hydrogen transfer from adsorbed hfac to the Rh(100) surface to form CF3C(O)CC(CF3)O* + H*, hfac: hexafluoroacetylacetonate by r2SCAN+rVV10//rev-vdW-DF2 (remark: not checked against measurements) → reaction energy (each species adsorbed separately) -0.37 eV
TaBr(ads) → Ta(ads) + Br(ads) on Al3Ta(110) (Al termination) with 17.9 Ta nm⁻² preadsorbed, 1.4 nm² of surface per periodic cell by rev-vdW-DF2 (remark: this method puts whole depositions too far uphill) → reaction energy (each species adsorbed separately) -0.26 eV
GeO2 glass, reaction Ge-O + CH3OH → Ge-OCH3 + H-O of one molecule with one Ge-O bond, for one 1.77 Å Ge–O bond selected for low product energy, attacked Ge coordinated by 4 O, leaving O by 2 Ge, Ge–O–Ge angle 111° by r2SCAN+rVV10 (remark: this method missed its lab check on reaction energies; a learned potential made the glass; other bonds change too; the attacked bond doesn't fully break) → reaction energy (from the free gas and the empty glass, negative if favourable) -0.91 eV
otherwise H-terminated Ge(110), reaction F* + H* → HF(g) (recombinative desorption) at two top atoms that face each other across a trough (Ge-F and Ge-H), cell cross-section 1.36 nm² parallel to the surface by RPBE//r2SCAN+rVV10 (remark: not checked against measurements) → reaction energy (to the separated products) 1.61 eV, reaction energy (to the adsorbed products, before desorption) 1.57 eV, desorption energy of the gaseous product 0.04 eV
amorphous SiBCN with 8% H (modelled as Si28B24N54C8H10), reaction B-C + CH3OH → B-OCH3 + H-C of one molecule with one B-C bond, at one 1.55 Å bond picked as typical, with the attacked B bonded to 2 N and 1 C, and the leaving C to 2 B and 2 Si at angles of 99°, 111° and 118° to the bond by r2SCAN+rVV10 (remark: this method missed its lab check on reaction energies; the glass is a bond-switching model; this glass's gap and easiest reactions may be those of defects) → reaction energy (from the free gas and the empty glass, negative if favourable) -0.08 eV
surface reaction CH3CH2I* → CH3CHI* + H* on the (0001) face of ruthenium at an initial methylcyclopentadienyl (MeCp) coverage of 1.9 nm⁻², 1.59 nm² of surface per periodic cell by optB88-vdW//rev-vdW-DF2 (remark: not checked against measurements; an adsorbed state may be short-lived) → reaction energy (each species adsorbed separately) 1.42 eV
GaF3(01-12) at its fivefold site, ligand transfer F* + SOCl2 → Cl* + SOFCl, which hands Cl to a top Ga atom (originally bonded to 5 F), 2.01 nm² cell by RPBE//r2SCAN+rVV10 (remark: not checked against measurements; the ligand ends on another atom) → reaction energy (from the most strongly bound state found to the separated products) 0.14 eV
fragmentation of surface-bound CH2OH into CH2 and OH adsorbates on ZrSi2(021) (Si as the terminating layer, unit cell edges c < a < b) by r2SCAN+rVV10//rev-vdW-DF2 (remark: not checked against measurements) → reaction energy (each species adsorbed separately) -1.37 eV
decomposition of CH3C(CH3)CH3* to CH3C(CH2)CH3* + H* over silicon-terminated tetragonal WSi2(112) with preadsorbed nitrogen (7.2 atoms/nm²), 1.24 nm² of surface per periodic cell by RPBE//rev-vdW-DF2 (remark: not checked against measurements; the surface itself rearranges) → reaction energy (each species adsorbed separately) 0.47 eV
the reaction SiHCl3* → SiHCl2* + Cl* on Si-terminated Mo3Si(110) precovered with 3.0 CO per nm², 1.35 nm² cell by RPBE//rev-vdW-DF2 (remark: not checked against measurements) → reaction energy (each species adsorbed separately) -0.70 eV
the reaction Ni(C2H4)Cl* → NiCl* + C2H4* on Ni(111) by r2SCAN+rVV10//rev-vdW-DF2 (remark: this method puts whole depositions too far uphill) → reaction energy (each species adsorbed separately) 0.32 eV
GeS2 glass, reaction Ge-S + HBr → Ge-Br + H-S of one molecule with one Ge-S bond, on average for 3 bonds taken as representative by PBE0-D3(BJ) on r2SCAN+rVV10 geometries (remark: the same calculation in r2SCAN+rVV10 missed its lab check on reaction energies; a learned potential made the glass) → reaction energy (from the free gas and the empty glass, negative if favourable) -0.11 eV
(101) surface of α-cristobalite SiO2 with 4.9 Q³ silanols per nm², reaction Zn-O-H* + TiCl4 → Zn-O-TiCl3* + HCl (next cycle's ligand exchange; following O-H* + ZnMe2 → O-ZnMe* + CH4 and then O-ZnMe* + H2O → O-Zn(OH)* + CH4; the grafted Zn is bonded to one O and one OH of the surface), calculated in a cell of 1.63 square nanometers by HSE06-D3(BJ)//r2SCAN+rVV10 (remark: not checked against measurements) → reaction energy (from the separated reactants to the separated products, at the best site found) -0.79 eV
amorphous SiO2 with one OH group to six Si (modelled as Si36O75H6), reaction Si-O + H2S → Si-SH + H-O of one molecule with one Si-O bond, at one 1.61 Å bond picked as typical, with the attacked Si bonded to 4 O, and the leaving O to 2 Si at an angle of 150° to the bond by r2SCAN+rVV10 (remark: this method missed its lab check on reaction energies; the glass is a bond-switching model) → reaction energy (from the free gas and the empty glass, negative if favourable) 1.64 eV
the reaction CHCHCHCHC* → CHCHCHC* + CH* on Pt(111) by RPBE//rev-vdW-DF2 (remark: not checked against measurements) → reaction energy (each species adsorbed separately) -0.15 eV
N2O* → N2* + O* on Ir(111) precovered with 9.7 O/nm², 1.03 nm² of surface per periodic cell by optB88-vdW//rev-vdW-DF2 (remark: not checked against measurements; the search may have missed a lower arrangement of the layer) → reaction energy (each species adsorbed separately) -1.04 eV
the reaction SiF2CH3* → SiFCH3* + F* on Ni/Si-terminated NiSi(010) (axes b < a < c) by rev-vdW-DF2 (remark: not checked against measurements) → reaction energy (each species adsorbed separately) -0.39 eV
MgF2(110), ligand transfer F* + SiHCl(CH3)2 → H* + SiFCl(CH3)2, which hands H to a top Mg atom (originally bonded to 5 F), 1.58 nm² cell by ωB97M-V//r2SCAN+rVV10 (remark: not checked against measurements; the ligand ends on another atom) → reaction energy (from the separated reactants to the separated products) 0.92 eV, desorption energy of the gaseous product 0.38 eV
clean (-111)-oriented slab of monoclinic ZrO2, etch step *OH + *OH → *O + H2O(g) (H2O forming from OH and a neighbouring OH; once the site has reacted with 2 HF), simulation cell with a 1.33 nm² cross-section parallel to the surface by ωB97M-V//r2SCAN+rVV10 (remark: not checked against measurements; other bonds change too; the initial surface may have a lower form) → reaction energy (to the separated products, at the best site found) 1.38 eV
GeSe glass, reaction Ge-Se + NH3 → Ge-NH2 + H-Se of one molecule with one Ge-Se bond, one typical 2.4 Å bond, attacked Ge coordination: 2 Se + 2 Ge, leaving Se coordination: 2 Ge, angle at leaving Se: 94° by PBE0-D3(BJ) on r2SCAN+rVV10 geometries (remark: the same calculation in r2SCAN+rVV10 missed its lab check on reaction energies; a learned potential made the glass; other bonds change too) → reaction energy (from the free gas and the empty glass, negative if favourable) 1.24 eV
otherwise clean Si(001)-2×1, with its top three layers of Ge, reaction Cl* + H* → HCl(g) (recombinative desorption) at the two atoms of one dimer (Ge-Cl and Ge-H), cell cross-section 2.36 nm² parallel to the surface by rev-vdW-DF2//r2SCAN+rVV10 (remark: not checked against measurements) → reaction energy (to the adsorbed products, before desorption) 1.30 eV, desorption energy of the gaseous product 0.25 eV
a-SiOₓ (x = 1.5, Si44O66 model), reaction Si-Si + HCl → Si-Cl + H-Si of one molecule with one Si-Si bond, low-product site with a 2.42 Å Si–Si bond, target Si bound to 2 O and 2 Si, leaving Si bound to 2 O and 2 Si inclined at 102°, 111° and 117° to the bond by rev-vdW-DF2 on r2SCAN+rVV10 geometries (remark: the same calculation in r2SCAN+rVV10 missed its lab check on reaction energies; the glass is a bond-switching model) → reaction energy (from the free gas and the empty glass, negative if favourable) -0.95 eV
otherwise clean Si(001)-2×1 with in-plane strain ε∥ = +3.0%, reaction SiH2Cl* → SiHCl* + H* (decomposition of an adsorbed fragment; the group's H moves to a surface Si atom that is three or more bonds from its site, and its Si atom bonds to a surface Si atom that is two bonds from its site) at the two atoms of one dimer (Si-SiH2Cl and Si-Cl), cell cross-section 2.51 nm² parallel to the surface by HSE06-D3(BJ)//r2SCAN+rVV10 (remark: not checked against measurements; a bare dimer is flat rather than buckled in some state; on this stretched face a flat dimer may be lower; the reference surface relaxed to a lower form) → reaction energy -0.74 eV, reaction energy (to the product, at the best site found) -0.68 eV
reaction Al(dmap)I2* → AlI2* + dmap* on Al/Cu-terminated η2-CuAl(001) (axes b < c < a), dmap: 1-dimethylamino-2-propoxide by RPBE//rev-vdW-DF2 (remark: this method puts whole depositions too far uphill) → reaction energy (each species adsorbed separately) 0.32 eV
splitting of chemisorbed CH2CHCC into adsorbed CHCHCC and a hydrogen adatom on Al-terminated Ni2Al3(10-11) by rev-vdW-DF2 (remark: not checked against measurements) → reaction energy (each species adsorbed separately) 0.23 eV
the reaction Ta(CH3O)4(NH3)* → Ta(CH3O)4* + NH3* on N-terminated ε-TaN(10-11) by RPBE//rev-vdW-DF2 (remark: this method puts whole depositions too far uphill) → reaction energy (each species adsorbed separately) -1.07 eV
fragmentation of adsorbed SiICH3 into CH3 and SiI adspecies on Si-terminated Mo5Si3(110) by r2SCAN+rVV10//rev-vdW-DF2 (remark: not checked against measurements) → reaction energy (each species adsorbed separately) 0.24 eV
splitting of chemisorbed CH4 into adsorbed CH3 and a hydrogen adatom on Al-terminated NiAl(100) by r2SCAN+rVV10//rev-vdW-DF2 (remark: not checked against measurements) → reaction energy (each species adsorbed separately) -0.74 eV
the reaction Si(CH3)3(OC(CF3)(CHC(CF3)(O)))* → Si(CH3)2(OC(CF3)(CHC(CF3)(O)))* + CH3* on Cu(111) by optB88-vdW//rev-vdW-DF2 (remark: not checked against measurements) → reaction energy (each species adsorbed separately) 0.82 eV
hydrogen-passivated (2×1) reconstruction of the germanium (001) surface, outside the reaction site, reaction CH3* + H* → CH4(g) (recombinative desorption) at neighbouring atoms of two dimers in one row (Ge-CH3 and Sn-H), cell cross-section 2.56 nm² parallel to the surface by HSE06-D3(BJ)//r2SCAN+rVV10 (remark: not checked against measurements) → reaction energy (to the separated products) 0.91 eV, reaction energy (to the adsorbed products, before desorption) 0.70 eV, desorption energy of the gaseous product 0.21 eV
reaction Ti(NH3)CpCl* → TiCpCl* + NH3* on N/Ti-terminated TiN(100) by optB88-vdW//rev-vdW-DF2 (remark: this method puts whole depositions too far uphill) → reaction energy (each species adsorbed separately) -0.24 eV
the reaction ZrHCpCl2* + H* → ZrCpCl2* + H2* on Al-terminated D023-ZrAl3(110) by r2SCAN+rVV10//rev-vdW-DF2 (remark: this method puts whole depositions too far uphill) → reaction energy (each species adsorbed separately) 0.80 eV